Simulation summary

r2SCAN+rVV10 with HSE06 band edges predicts that TiN(100) (Fm-3m) deposited on CaCN2(01-12) (R-3m) (remark: this method failed a lab check: a barrier's change between two metals on one substrate) has a φBn of 1.82 eV and a φBp of 3.03 eV.

r2SCAN+rVV10 with HSE06 band edges gives P6/mmm YSi2(11-20) on Pnnm Bi2O2S(021) (remark: this method failed a lab check: a barrier's change between two metals on one substrate) a φBn of -0.521 eV and a φBp of 1.86 eV.

r2SCAN+rVV10 with HSE06 band edges gives VH2(110) (Fm-3m) deposited on KN3(001) (I4/mcm) (remark: this method failed a lab check: a barrier's change between two metals on one substrate) a φBn of 3.39 eV and a φBp of 2.13 eV.

r2SCAN+rVV10 with HSE06 band edges predicts that Hf-terminated SrHfO3(010) (orthorhombic perovskite type) covered by Ag(001) has a φBn of 2.56 eV.

r2SCAN+rVV10 with HSE06 band edges gives Pd2B(010) (Pnnm) deposited on BaSi2O5(100) (Pnma) (remark: this method failed a lab check: a barrier's change between two metals on one substrate) a φBn of 2.57 eV and a φBp of 4.11 eV.

r2SCAN+rVV10 with HSE06 band edges gives ZrN(100) (Fm-3m) deposited on BP(100) (F-43m) (remark: this method failed a lab check: a barrier's change between two metals on one substrate) a φBn of 1.21 eV and a φBp of 0.743 eV.

r2SCAN+rVV10 with HSE06 band edges predicts that Os(0001) on HfO2(−111) (baddeleyite structure) has a φBn of 2.18 eV.

r2SCAN+rVV10 with HSE06 band edges predicts that Rh(100) (Fm-3m) deposited on SrHfO3(010) (Pnma) (remark: this method failed a lab check: a barrier's change between two metals on one substrate) has a φBn of 2.79 eV and a φBp of 2.96 eV.

r2SCAN with HSE06 band edges gives RhSi on top of GaAs(110) (remark: this method failed a lab check: a barrier's change between two contacts on one III–V crystal; this method failed a lab check: a barrier's change between two nitrides or other such compounds on Si or Ge) a φBn of 0.582 eV and a φBp of 0.643 eV.

r2SCAN+rVV10 with HSE06 band edges gives Pt(111) (Fm-3m) deposited on Bi2O2S(110) (Pnnm), coincidence cell 2 (remark: this method failed a lab check: a barrier's change between two metals on one substrate) a φBn of 0.237 eV and a φBp of 1.10 eV.

r2SCAN+rVV10 with HSE06 band edges predicts that TiAl(101) (P4/mmm) deposited on BaSe(100) (Fm-3m) (remark: this method failed a lab check: a barrier's change between two metals on one substrate) has a φBn of 0.210 eV and a φBp of 2.46 eV.

r2SCAN+rVV10 with HSE06 band edges gives P-6m2 NbN(10-11) on Pnma Sr2Sn(001) (remark: this method failed a lab check: a barrier's change between two metals on one substrate) a φBn of 0.565 eV and a φBp of -0.0374 eV.

r2SCAN+rVV10 with HSE06 band edges gives TiSi2(010) (Cmcm) deposited on ScAlO3(001) (Pnma) (remark: this method failed a lab check: a barrier's change between two metals on one substrate) a φBn of 2.93 eV and a φBp of 3.61 eV.

r2SCAN+rVV10 with HSE06 band edges predicts that Cu(100) (Fm-3m) deposited on SrP(10-10) (P-62m) (remark: this method failed a lab check: a barrier's change between two metals on one substrate) has a φBn of 0.308 eV and a φBp of 0.827 eV.

r2SCAN+rVV10 with HSE06 band edges gives V(111) (Im-3m) deposited on ZrO2(101) (P4_2/nmc) (remark: this method failed a lab check: a barrier's change between two metals on one substrate) a φBn of 0.785 eV and a φBp of 4.91 eV.

r2SCAN+rVV10 with HSE06 band edges predicts that P6/mmm TaB2(10-11) on I-43d Bi4Si3O12(110) (remark: this method failed a lab check: a barrier's change between two metals on one substrate) has a φBn of 1.93 eV and a φBp of 2.91 eV.

r2SCAN+rVV10 with HSE06 band edges gives MoB2(10-11) (R-3m) deposited on SrTe(100) (Fm-3m) (remark: this method failed a lab check: a barrier's change between two metals on one substrate) a φBn of 0.474 eV and a φBp of 1.72 eV.

r2SCAN+rVV10 with HSE06 band edges predicts that HfTe3(001) (P2_1/m) deposited on La2O3(110) (Ia-3) (remark: this method failed a lab check: a barrier's change between two metals on one substrate) has a φBn of 4.11 eV and a φBp of 0.796 eV.

r2SCAN+rVV10 with HSE06 band edges gives Mo5Si3(100) (I4/mcm) deposited on ZrGeO4(001) (I4_1/a) (remark: this method failed a lab check: a barrier's change between two metals on one substrate) a φBn of 1.28 eV and a φBp of 4.54 eV.

r2SCAN+rVV10 with HSE06 band edges predicts that Im-3m Nb(111) on P-3m1 BaMg2Sb2(0001) (remark: this method failed a lab check: a barrier's change between two metals on one substrate) has a φBn of 0.185 eV and a φBp of 0.981 eV.

r2SCAN+rVV10 with HSE06 band edges gives Cu2SnTe3(010) (Imm2) deposited on ZnGa2O4(110) (Fd-3m) (remark: this method failed a lab check: a barrier's change between two metals on one substrate) a φBn of 0.582 eV and a φBp of 3.84 eV.

r2SCAN+rVV10 with HSE06 band edges gives Sr-terminated SrSnO3(010) (orthorhombic perovskite type) covered by Rh(111) a φBn of 0.694 eV.

r2SCAN+rVV10 with HSE06 band edges gives Ag(100) (Fm-3m) deposited on CaCrO4(101) (I4_1/amd), coincidence cell 2 (remark: this method failed a lab check: a barrier's change between two metals on one substrate) a φBn of 0.293 eV and a φBp of 3.27 eV.

r2SCAN with HSE06 band edges predicts that Mo on top of ZnS(110) (remark: this method failed a lab check: a barrier's change between two contacts on one III–V crystal; this method failed a lab check: a barrier's change between two nitrides or other such compounds on Si or Ge) has a φBn of 1.44 eV and a φBp of 1.92 eV.